First-principles data

Hf2TiCN2 (space group P3m1, #156), neutral antisite Hf on the Ti sublattice (next to 6 N), 36 atoms per supercell, pure elements as reference by r2SCAN (remark: doubtful: it includes the strain energy of another functional's geometry) → defect formation energy -0.32 eV
SrHfO3 (space group Pnma), neutral Sr vacancy, 40-atom cell, from the pure elements by PBEsol → defect formation energy 9.07 eV
MgZnSiGeO6 (space group R3, #146), neutral antisite Ge on the Mg sublattice, 40 atoms per supercell, pure elements as reference by PET-OMat-S (machine-learned potential) → defect formation energy 5.12 eV
hcp Al (space group P63/mmc), neutral Al interstitial, 48-atom cell, from the pure elements by PET-MAD-S 1.6 (machine-learned potential) → defect formation energy 2.83 eV
LaYNb2O8 (space group C2, #5), neutral interstitial Li atom, 24 atoms per supercell, pure elements as reference by RPBE (remark: doubtful: it includes the strain energy of another functional's geometry) → defect formation energy 0.96 eV
Si5C4Ge (space group Cm, #8), neutral C vacancy (site 2 of 2), 30 atoms per supercell, pure elements as reference by PET-OMat-S (machine-learned potential) → defect formation energy 3.32 eV
SiSn (space group Cm), neutral Sn vacancy (site 5 of 5), 30-atom cell, Sn-rich by revPBE+D3(BJ) → defect formation energy 0.23 eV
Ti4ZnSiC2 (space group P-6m2, #187), neutral Ti vacancy (site 1 of 2), 32 atoms per supercell, pure elements as reference by MACE-MPA-0 (machine-learned potential) → defect formation energy 4.46 eV
Nb2W2Se5Te3 (space group P3m1), neutral Te-on-Nb antisite (next to 3 Se and 3 Te), 36-atom cell, from the pure elements by rev-vdW-DF2 → defect formation energy 3.42 eV
Ga6Al2P7As (space group P3m1), neutral Ga vacancy (site 5 of 6), 48-atom cell, from the pure elements by PBEsol → defect formation energy 4.01 eV
TiSiC2 (space group R3m, #160), neutral Ti vacancy, 28 atoms per supercell, pure elements as reference by PBEsol → defect formation energy 7.74 eV
Bi3SbTe6, neutral Te vacancy (site 5 of 6) in a sheet, 20-atom cell, from the pure elements by LDA → defect formation energy 1.33 eV
WVN2 (space group P63/mmc), neutral B interstitial, 32-atom cell, from the pure elements by PBEsol (remark: doubtful: it includes the strain energy of another functional's geometry) → defect formation energy 3.54 eV
Y3Sc2InP6 (space group P3m1), neutral Y vacancy (site 3 of 3), 48-atom cell, from the pure elements by PET-MAD-S 1.6 (machine-learned potential) → defect formation energy 6.25 eV
TiMo2PtS8 (space group P3m1, #156), neutral S vacancy (site 6 of 8), 36 atoms per supercell, pure elements as reference by PBE+D3(BJ) → defect formation energy 3.47 eV
YZnAsO (space group P4/nmm, #129), neutral O vacancy, 32 atoms per supercell, pure elements as reference by PBE → defect formation energy 6.14 eV
Ge2Si3O10 (space group C2), neutral Si vacancy (site 1 of 2), 30-atom cell, from the pure elements by PBE → defect formation energy 11.89 eV
TiTaSi4 (space group F222, #22), neutral antisite Si on the Ta sublattice, 48 atoms per supercell, pure elements as reference by LDA (remark: doubtful: it includes the strain energy of another functional's geometry) → defect formation energy 4.49 eV
In4Se3S (space group P3m1, #156), neutral Se vacancy (site 2 of 3), 32 atoms per supercell, pure elements as reference by PBE+D3 (remark: doubtful: it includes the strain energy of another functional's geometry) → defect formation energy 2.23 eV
Ge2SnSiO8 (space group Immm, #71), neutral O vacancy (next to 2 Ge and 1 Sn), 36 atoms per supercell, pure elements as reference by PBEsol → defect formation energy 3.82 eV
Cd3Hg3SSe5 (space group P3m1), neutral S-on-Se antisite (site 1 of 5), 36-atom cell, from the pure elements by PBEsol → defect formation energy 0.00 eV
HfSi5N8 (space group I-4, #82), neutral N vacancy (next to 3 Si), 28 atoms per supercell, pure elements as reference by PET-OMat-S (machine-learned potential) → defect formation energy 4.34 eV
AlN (space group F-43m), neutral N interstitial, 32-atom cell, Al-rich by r2SCAN → defect formation energy 8.79 eV
LiYS2 (space group R-3m, #166), neutral S vacancy, 28 atoms per supercell, pure elements as reference by PBE → defect formation energy 4.53 eV